{"compound": "In-Ga-Zn oxide (amorphous, 4:1:1 metal atomic ratio)", "system": "In atom (neighbours O at 2.07, 2.14, 2.19, 2.25, 2.29, 2.37 and 2.55 Å; nearest metal In at 3.02 Å), defect-free, melt-quenched sample 7", "method": "DFT (r2SCAN)", "remark": "not checked against measurements; a learned potential made the glass", "initial-state In 1s core-level binding energy shift relative to the In average in the defect-free film [eV]": -0.11}
{"compound": "surface reaction Al(CH3)3Cl_ads → Al(CH3)3_ads + Cl_ads on single-crystal W(110)", "method": "harmonic transition-state theory on r2SCAN+rVV10//rev-vdW-DF2", "remark": "the same calculation in rev-vdW-DF2 missed its lab check on barriers; a bond is so stretched that an adsorbate may be little more than its pieces; only an estimate, as no saddle converged; further bonds break past the saddle", "log₁₀ of the forward rate constant k_f (s⁻¹) at 200 °C": 10.0, "log₁₀ of the forward rate constant k_f (s⁻¹) at 300 °C": 10.4, "log₁₀ of the forward rate constant k_f (s⁻¹) at 400 °C": 10.7}
{"compound": "elementary step RhCl(CO)2* + B* ⟶ Rh(CO)2* + BCl* on B-precovered Rh(211) at 10.3 B per nm²", "system": "surface cell area 1.07 nm²", "method": "RPBE//rev-vdW-DF2", "remark": "the surface itself rearranges; the clean surface was searched harder than the layer", "coverage-induced shift of the transition-state energy from its clean-surface value, both relative to the gas phase [eV]": 0.76}
{"compound": "NH2/H-terminated AlN(10-10) (one NH2 on each surface Al, one H on each surface N)", "system": "band of the Mo-Cl stretch of Cl bonded to Mo (one mode per cell) at the reacting site after the step N-H* + MoO2Cl2 → N-MoO2Cl* + HCl, cell area 0.9 nm²", "method": "r2SCAN+rVV10", "remark": "not checked against measurements; the product may have lower forms; less sure, as it couples to atoms that were held", "IR intensity per cell with the field normal to the surface [km/mol]": 9.4}
{"compound": "*CH3OH → *CH3O + *H on Ni2Al3(10-11) (Al-terminated)", "method": "harmonic transition-state theory on r2SCAN+rVV10//rev-vdW-DF2", "remark": "the same calculation in rev-vdW-DF2 missed its lab check on barriers", "log₁₀ of the forward rate constant k_f (s⁻¹) at 200 °C": 10.7, "log₁₀ of the forward rate constant k_f (s⁻¹) at 300 °C": 11.0, "log₁₀ of the forward rate constant k_f (s⁻¹) at 400 °C": 11.3, "log10(k_rev/s⁻¹) at 300 °C, per site at unit coverages": -2.9, "log10 of the reaction probability per incident gas molecule at 300 °C": 0.0}
{"compound": "pristine am-Al2O3 surface", "system": "surface Al atom (bonded to 3 O, and to S of the adsorbate; 0.2 Å below the adsorbate-free surface's top heavy atom) beside intact adsorbed EtSH, surface concentration Γ = 0.90 nm⁻²", "method": "r2SCAN ΔSCF on r2SCAN+rVV10 geometries", "remark": "its lab check passed, but had no case like this; one small patch, and a learned potential made the glass; its calibration, in a metal, may not carry over; at best metastable, as a reacted form is lower", "Al 2p3/2 binding energy (referenced to the vacuum level of the adsorbate-free surface, calibrated to one measured line) [eV]": 79.31}
{"compound": "4H-SiC", "space_group": "P63mc", "system": "pair made of a vanadium-on-Si substitution and interstitial C, 4H polytype, charge +3, on the Si site with 4 C at 1.88 to 1.89 Å, atom: Si with 4 C at 1.83 to 2.31 Å and 1 V at 2.55 Å, 2.6 Å from the defect", "method": "PBEsol ΔSCF on r2SCAN geometries", "remark": "such values missed their lab check; the frozen core may make Si's shifts 10 to 20% too large", "Si 2p XPS chemical shift vs. the equivalent site in the defect-free crystal [eV]": 1.80, "Si 2p core-level binding energy shift relative to the average over Si sites in the perfect crystal [eV]": 1.82}
{"compound": "O vacancy–N complex near the amorphous Al2O3/bixbyite In2O3(001) interface", "system": "4.7 Å from interface 1, on the bixbyite In2O3 side", "method": "hybrid DFT (HSE06)", "remark": "one site in one model; the defect moves or rebonds away from this site; includes a wider rearrangement of the stack; not checked against measurements", "nitrogen binding energy relative to the gas-phase atom (Fermi level at the valence-band maximum of In2O3 in the bixbyite structure, positive if favourable) [eV]": 4.74, "energy released on binding a free N atom with the Fermi level in the middle of the band gap of bixbyite In2O3 [eV]": 2.14}
{"compound": "bare monoclinic HfO2(-111)", "system": "ligand transfer O* + GeF4 → O-GeF3* + F*, which hands F to a top Hf atom (originally bonded to 6 O), 1.31 nm² cell", "method": "r2SCAN+rVV10", "remark": "not checked against measurements; the ligand ends on another atom", "reaction energy ΔE = E(product) − E(separated reactants), most favorable site found [eV]": -3.27}
{"compound": "H transfer from adsorbed CH3NH to the Mo/Si-terminated tetragonal MoSi2(110) surface to give CH3N* and H*", "method": "optB88-vdW//rev-vdW-DF2", "remark": "not checked against measurements", "ΔE_r (each adsorbed species calculated separately) [eV]": -0.41}
{"compound": "β-Si3N4(10-10) slab, initially unpassivated, carrying adsorbed hydrogen at an areal density of 13.6 atoms/nm²", "system": "1.32 nm² surface cell", "method": "r2SCAN+rVV10", "remark": "a rebuilt layer, which a real surface needn't reach; from a provisional projection", "initial-state average ICOHP of the back bonds to Si left unbroken, for surface N that gains 1 added H neighbors [eV]": -10.08, "post-modification mean ICOHP of surviving back bonds to Si at surface N bonded to 1 added H [eV]": -8.38}
{"compound": "amorphous SiO2 surface model (OH coverage = 4.1 nm⁻²)", "system": "band of the bend of OH bonded to Si (mixed with the motion of the slab's own bonds; the 3rd highest in wavenumber of 3 such; one mode per cell) at the reacting site before the step O-H* + SiMe3(OEt) → O-SiMe2(OEt)* + CH4, cell area 1.5 nm²", "method": "r2SCAN+rVV10", "remark": "not checked against measurements; one small patch, and a learned potential made the glass; less sure, as it couples to atoms that were held", "IR intensity per cell with the field normal to the surface [km/mol]": 14}
{"compound": "O interstitial near the amorphous HfO2/monolayer MoS2 interface", "system": "a-HfO2 side, 5.5 Å from interface 1, nearest neighbors 1 Hf and 1 O (q = +1), 3 Hf (q = -2)", "method": "HISS", "remark": "one site in one model; includes a wider rearrangement of the stack; the defect moves or rebonds away from this site; its depth differs with its charge; the same calculation in HSE06 missed its lab check", "Fermi level at the 0/-2 charge-state crossover, relative to the monolayer MoS2 VBM [eV]": 1.24}
{"compound": "CH3-Si(111) (every atop Si site bearing one CH3)", "system": "etch step (*Si)3Si(CH3) + HF(g) + HF(g) → (*Si)3SiF + CH4(g) + HF(g) (HF replacing CH3, with a second HF as the proton's relay), 1.15 nm² surface cell", "method": "transition-state theory on rev-vdW-DF2//r2SCAN+rVV10", "remark": "r2SCAN+rVV10 missed its lab check on barriers; a lower path may exist", "log10 of the rate constant in s⁻¹ for reaction from the adsorbed state at 25 °C": -19.3, "log10 of the rate constant in s⁻¹ for reaction from the adsorbed state at 250 °C": -6.2, "log10 of the rate constant in s⁻¹ for reaction from the adsorbed state at 600 °C": 0.6}
{"compound": "ordered Ga0.5Al0.5Sb", "space_group": "P-4m2", "system": "Hf-on-Al substitution, ordered phase of the alloy", "method": "DD-RSH-CAM", "remark": "this method missed its lab check", "most positive stable charge state [e]": 1, "lowest stable charge state [e]": 0.00}
{"compound": "InGaZnO4", "space_group": "P2/m", "system": "vacancy of In next to interstitial H, with its cations ordered, on the In site with 6 O neighbours at a mean 2.19 Å, net spin 2 μB at charge +2 and 1 μB at charge +1", "method": "HISS + one-dimensional multiphonon theory with HSE06 coupling", "remark": "the same atoms are lower as another defect; one vibration describes it poorly; other routes probably dominate; such values missed their lab check badly, and real capture can be far faster", "hole capture cross section by direct multiphonon emission at 300 K for the defect in charge state +1 [cm²]": 1.9e-22}